DFT results

[harmonic transition-state theory on r2SCAN+rVV10//rev-vdW-DF2] the reaction CNH2* → NH2* + C* on Rh(111) precovered with 4.0 C per nm², 1.01 nm² cell (remark: the same calculation in rev-vdW-DF2 missed its lab check on clean surfaces' barriers; the layer rearranges into a higher form than its reference, and a lower one may exist; the slab's lower magnetic state isn't used): log10 of the forward rate constant in s⁻¹ at 200 °C = -8.6, log10 of the forward rate constant in s⁻¹ at 300 °C = -4.9, log10 of the forward rate constant in s⁻¹ at 400 °C = -2.4, log10 of the reverse rate coefficient in s⁻¹ per surface site at 300 °C, for unit coverages of the reacting species = 3.1
[rev-vdW-DF2] splitting of Rh(CH₂CHCH₂)₃* into Rh(CH₂CHCH₂)₂* + CH₂CHCH₂* on the mixed aluminum/rhodium-terminated RhAl(110) surface (remark: this method puts whole depositions too far uphill): ΔE of reaction with adsorbates at infinite separation = -2.44 eV